[DFT (r2SCAN)] Ti4CrSb2 (I4/mcm): Js = 0.024 T, spin polarization at EF = 2 %
[DFT (r2SCAN)] Ba6RhPtAg (P-31c, #163): density of electronic states at εF = 0.55 per eV per atom
[DFT (r2SCAN)] LaGeSi (I-4m2): interband part of Im ε(ω) at a photon energy of 0.5 eV = 71, interband part of Im ε(ω) at a photon energy of 0.75 eV = 47, interband part of Im ε(ω) at a photon energy of 1 eV = 40, interband part of Im ε(ω) at a photon energy of 1.25 eV = 36, interband part of Im ε(ω) at a photon energy of 1.5 eV = 26, interband part of Im ε(ω) at a photon energy of 2 eV = 15
[DFT (r2SCAN)] zinc germanium dinitride (ZnGeN2) (P21/c, #14): mean Zn Bader volume = 10.8 Å^3, mean Ge Bader volume = 9.1 Å^3, mean N Bader volume = 13.9 Å^3
[DFT (r2SCAN)] Sr2La2MgRuO8 (P4/mmm, #123): Sr 4d partial density of states at the Fermi level per eV per Sr atom = 0.026, La 5d partial density of states at the Fermi level per eV per La atom = 0.006, La 4f partial density of states at the Fermi level per eV per La atom = 0.003, Ru 4d partial density of states at the Fermi level per eV per Ru atom = 0.98, O 2p partial density of states at the Fermi level per eV per O atom = 0.055
[DFT (r2SCAN)] La2Rh3Bi2 (I213, #199): La 5d partial density of states at the Fermi level per eV per La atom = 0.34, La 4f partial density of states at the Fermi level per eV per La atom = 0.042, Rh 4d partial density of states at the Fermi level per eV per Rh atom = 0.33, Bi 6s partial density of states at the Fermi level per eV per Bi atom = 0.018, Bi 6p partial density of states at the Fermi level per eV per Bi atom = 0.46
[hybrid DFT (HSE06)] CaLaAuTe3 (Cmcm, #63): theoretical smallest direct band-gap energy Eg,dir = 1.42 eV, bandgap calculated with spin–orbit coupling (SOC) = 1.09 eV, theoretical min. direct gap (incl. SOC) = 1.23 eV
[DFT (r2SCAN)] V3Fe4 (R-3, #148): formation energy = -0.07 eV atom⁻¹